First-principles data

WC gives PdCoFe2B2 (Cm) (same cell size and shape as Fe2CoNiB2) an electronic DOS in a window of about ±0.2 eV centered on the Fermi energy of 0.831 states/eV per atom, a spin polarization around the Fermi energy of -41.70 % and a maximum site-projected spin moment of 1.994 μB.
rSCAN predicts that rock-salt HfN (Fm-3m) has an electronic DOS in a window of about ±0.2 eV centered on the Fermi energy of 0.298 states/eV per atom and a ⟨vF⟩ of 11.20 10⁵ m/s.
WC gives TaHfPb2O6 (P4/mmm) an electronic DOS in a window of about ±0.2 eV centered on the Fermi energy of 0.361 states/eV per atom.
vdW-DF-cx predicts that Ni2SeS (P-6m2) (uniaxially strained by +1% along [1-100]) has an electronic DOS in a window of about ±0.2 eV centered on the Fermi energy of 0.657 states/eV per atom and a ⟨vF⟩ of 3.620 10⁵ m/s.